First-principles data

formula	functional	result
film of ScS(100) on TbHg(100)	r²SCAN+rVV10	ideal work of separation (W_sep) 2.15 J/m²; shortest nearest-neighbour distance across the interface 2.66 Å; ΔΦ (film relative to the substrate) -0.661 eV
F-43m ZnS(111)B on P-6m2 GaSe(0001), fit 2	r²SCAN+rVV10 with HSE06 band edges	VBM of the film relative to the substrate 0.00416 eV; CBM of the film relative to the substrate 1.63 eV